compound & symmetry & case & functional & remark & result \\
\hline
Ti$_{2}$CrCo & Fm$\bar{3}$m, cubic & - & PBEsol & - & C12 113.7 GPa; C44 53.04 GPa; highest spin moment of any atom 0.595 Bohr magnetons; Poisson's ratio from the Hill-averaged bulk and shear moduli 0.331; isotropic aggregate V$_{P}$ 6.453 km/s; aggregate shear-wave velocity V$_{S}$ 3.244 km/s \\
SrAu$_{2}$SnS$_{4}$ (100) & I222, orthorhombic & d$_{slab}$ = 6.5 Å & PBEsol+D3(BJ) & - & theoretical direct gap E$_{g}$,dir 2.205 eV \\
Ni2Si & P-62m & (10-10) surface, 5.5 Å film & r²SCAN & - & mean nearest-neighbour (NN) spacing 2.304 angstrom; distance between the top and bottom atomic planes of the slab 3.982 angstrom; minimum interatomic distance 2.286 angstrom \\
C15 Mg$_{2}$Th & - & lanthanum substituting for thorium, sublattice concentration 1/8 & HSEsol & - & near-Fermi-level density of states (DOS, window half-width ≈ 0.4 eV) 0.778 states/eV per atom \\
CoNiCu$_{4}$ (11$\bar{2}$0) & P3m1, trigonal & d$_{slab}$ = 7.5 Å & PET-OMat-S (machine-learned potential) & - & surface energy per unit area 1.9 J/m^2 \\
CaNbIr$_{2}$Al & F222, orthorhombic & - & HSE06 & - & near-Fermi-level density of states (DOS, window half-width ≈ 0.4 eV) 0.568 states/eV per atom \\
Rh$_{2}$Pt$_{5}$ (100) & C2/m, monoclinic & d$_{slab}$ = 8.6 Å & r²SCAN & - & mean nearest-neighbour (NN) spacing 2.659 angstrom; distance between the top and bottom atomic planes of the slab 7.645 angstrom; minimum interatomic distance 2.598 angstrom \\
Ti$_{2}$Ru$_{3}$Ga & P4/mmm, tetragonal & neutral titanium vacancy defect, 24 atoms per supercell, pure elements as reference & HSE06 & doubtful: it includes the strain energy of another functional's geometry & defect formation enthalpy ΔH$_{f}$ 6.3 eV \\